Computed values

NaIn2NpCl6 [No. 12]; r2SCAN+rVV10; electron mass (at 7° from a) 1.0 m_e; electron mass (along b) 1.8 m_e; electron mass (at 7° from the normal to the ab plane) 5.4 m_e
C13H18N2O4 [No. 2]; r2SCAN+rVV10; mean Bader basin volume (C) 7.6 Å³; mean Bader basin volume (H) 6.2 Å³; mean Bader basin volume (O) 16.2 Å³; mean Bader basin volume (N) 15.2 Å³
La3AgAl3Si2 [No. 189]; r²SCAN; colour CIELAB (L*) 81; colour CIELAB (a*) -2; colour CIELAB (b*) 3; colour CIELAB (C*) 3
CePuH2I4 [P-6m2]; HSE; computed least direct gap 3.06 eV
Mn5Cr4O12 [No. 2]; r2SCAN+U; nearest neighbours (Mn–O) 1.91 Å; nearest neighbours (Cr–O) 1.98 Å
K3Pr(PO4)2 [No. 11]; HSE (remark: 4f levels left out); computed least direct gap 6.67 eV
NaAuH2 [No. 166]; r²SCAN; gap slope with pressure -181 meV/GPa; computed gap slope with log volume 3.75 eV; computed least direct gap slope with log volume 3.76 eV; hydrostatic bulk modulus 20.8 GPa
Y4As3Te [No. 47]; r2SCAN+rVV10; formation energy -1.8 eV/atom